Simulation summary

Task: estimate the PBEsol result for Mn2Co3NiAu2N (space group Fmm2).
Answer: density of states within about 0.4 eV of the Fermi level 0.830 states/eV per atom, spin polarisation near the Fermi level -21.79 %, largest spin moment on one atom 2.711 μB and energy of mixing from Mn2Ni4Au2N and Mn2Co4Au2N in the I4/mmm structure 5.757 meV/atom

Q: What does r²SCAN+rVV10 give for a neutral palladium-on-iron antisite defect in Fe4Pt3Pd (space group P4/mmm) (supercell size: 32 atoms)?
A: The density of states within about 0.4 eV of the Fermi level is 0.615 states/eV per atom, the spin polarisation near the Fermi level is -55.07 %, the net spin moment of the cell is 54.37 μB and the largest spin moment on one atom is 3.364 μB.

Q: What does HSE06 give for a titanium-for-vanadium substitution (site 1 of 2) in V4Mo3 (space group R-3m) (1 of 16 replaced)?
A: The density of states within about 0.4 eV of the Fermi level is 0.729 states/eV per atom.

Task: estimate the PBEsol result for a tin-for-silicon substitution in Au4Si (space group C2221) (1 of 6 replaced).
Answer: density of states within about 0.4 eV of the Fermi level 0.178 states/eV per atom